First-principles data

Compound; Space group; Theory; Enthalpy of formation [eV per atom]; experiment
monoclinic SnZn3Cs2P4; Cm; r2SCAN+rVV10; -0.43; -
Bi3Nb12ReO36; P1; DFT (r2SCAN); -2.56; -
hexagonal Zn3Pt2Gd; P6/mmm; DFT (r2SCAN); -0.78; -
cubic sodium tungsten bronze W4Na3O12; Im-3; DFT (r2SCAN); -2.33; -
Au9Si2O8(NO3); P1; DFT (r2SCAN); -0.62; -
tetragonal LSAO; I4mm; DFT (r2SCAN); -3.44; -
Na2InAlS4; I-4; HSE06+D3; -1.20; -
orthorhombic Sn3Ta13; Amm2; DFT (r2SCAN); 0.00; -
Pt2S3; R-3m; r2SCAN+rVV10; -0.40; -
perovskite LuNdO3; -; r2SCAN+rVV10; -3.80; -
cubic Rh3HfC; Pm-3m; r2SCAN+rVV10; -0.37; -
ScSbSe; P4/nmm; DFT (r2SCAN); -1.24; -
Sr3Be2O5; P21/c; r2SCAN+rVV10; -3.03; -
orthorhombic Sn2CuLa3; Pnma; r2SCAN+rVV10; -0.74; -
Zr2TiAl; Fm-3m; DFT (r2SCAN); -0.24; -
CsTb2Ag3Se5; Cmcm; r2SCAN+rVV10; -1.33; -
cubic barium manganite; -; r2SCAN+U; -2.39; -
rhombohedral InZnAsSe; R3m; HSE06+D3; -0.51; -
TaNb4Se2S2; C2/m; DFT (LDA); -0.90; -
tetragonal Ga4Co3Mn; P4/mmm; DFT (r2SCAN); -0.18; -
Pt3Ga5Ge; C2/c; DFT (r2SCAN); -0.58; -
cotunnite (lead dichloride); Pnma; r2SCAN+rVV10; -1.46; formation enthalpy -85.9 kcal/mol (single crystal, 298 K, emf)
LaNiSi2; Cmcm; DFT (r2SCAN); -0.83; -
BaThO3; Pnma; DFT (r2SCAN); -3.63; -
cubic Cu7NaSb8F48; Fm-3m; DFT (r2SCAN); -2.24; -
SrSnO2; Pmmn; HSE06+D3; -2.06; -
magnesium scandium sulfide thiospinel; -; r2SCAN+rVV10; -2.08; -
rhombohedral germanium monosulfide; R3m; r2SCAN+rVV10; -0.20; GeS (Pnma): formation enthalpy -69 kJ/mol, or -0.358 eV/atom (298 K)
orthorhombic Zn2Au10Sr; Fmmm; DFT (r2SCAN); -0.29; -
Sc3RhO; Cmcm; DFT-PBEsol; -1.64; -
GdTa3O9; C2/c; r2SCAN+rVV10; -3.04; -
orthorhombic RuNi31Mo16; Fmm2; DFT (r2SCAN); -0.04; -